As on Ga's site in alpha-Ga2O3 (space group R-3c) was studied in HSE06 hybrid DFT (remark: a further charge may be stable), where its highest stable charge equals 2 e and its lowest stable charge equals 0.00 e.
An As substitutional in Si was studied in DD-RSH-CAM (remark: a further charge may be stable; this method missed its lab check), where its highest stable charge equals 1 e and its lowest stable charge equals 0.00 e.
Interstitial Ti in HfO2 (space group P42/nmc) was studied in r2SCAN with HSE06 band edges (remark: a lower state may be missing; a further charge may be stable), where its highest stable charge equals 4 e and its lowest stable charge equals 0.00 e.
Within r2SCAN with HSE06 band edges, Au on Zr's site in HfZrO4 (space group P21) (an ordered alloy) is found to have a highest stable charge of 1 e and a lowest stable charge of -3 e.
Al_Mo defect in a free-standing 2H-MoTe$_{2}$ monolayer was studied in HSE06 hybrid DFT (remark: a charge is only barely stable), where its highest stable charge equals 1 e and its lowest stable charge equals -2 e.
Se-site Cl in alpha-GeSe was studied in HSE06 hybrid DFT (remark: this method missed its lab check), where its highest stable charge equals 1 e and its lowest stable charge equals -1 e.
Within r2SCAN with HSE06 band edges, Zr-site Cd in t-ZrO$_{2}$ (remark: a further charge may be stable) is found to have a highest stable charge of 0.00 e and a lowest stable charge of -2 e.
Within DD-RSH-CAM, a H interstitial in cubic TiSrO$_{3}$ (space group Pm$\bar{3}$m) (remark: a lower state may be missing; this method missed its lab check) is found to have a highest stable charge of 1 e and a lowest stable charge of 0.00 e.